Computed values

Crystal; System; Functional; Remark; Result
an O vacancy with added H and F near the interface of amorphous Al2O3 on amorphous InGaZnO4; 2.4 Å into the amorphous InGaZnO4 from interface 1; DFT-HSE06; "one site in one model; one charge is only metastable; the glass itself may hold the carrier; this method missed its lab check"; trap energy ET − EV for the +2/0 transition, with respect to the a-InGaZnO₄ valence band 3.31 eV
V_O–N complex (2 N in place of 2 O next to the vacancy) near the a-SiO₂/a-InGaZnO₄ interface in model 2; within non-crystalline InGaZnO₄, 1.3 Å from interface no. 2; HISS; "one site in one model; a metastable level in HSE06; a nearby site is lower; a lower state of another sort isn't counted; the defect moves or rebonds away from this site; includes a wider rearrangement of the stack; an unsure charge correction; the same calculation in HSE06 missed its lab check"; trap energy ET − EV for the +3/+2 transition, with respect to the a-InGaZnO₄ valence band 2.08 eV
H_i near the a-HfO₂/a-InGaZnO₄ interface; 5.4 Å inside a-InGaZnO₄ from interface 2, O coordination number 1 (q = +1) and 1 (q = -1); DFT-HSE06; "one site in one model; one charge is only metastable; the H stays a proton, with its electrons on the stack's own atoms; its depth differs with its charge; this method missed its lab check"; "trap energy ET − EV for the +1/0 transition, with respect to the a-InGaZnO₄ valence band 4.15 eV; energy from the +1/0 transition level up to the amorphous InGaZnO₄ CBM -1.53 eV; trap energy ET − EV for the +1/0 transition, with respect to the a-HfO₂ valence band 3.60 eV; energy from the +1/0 transition level up to the amorphous HfO₂ CBM 1.96 eV"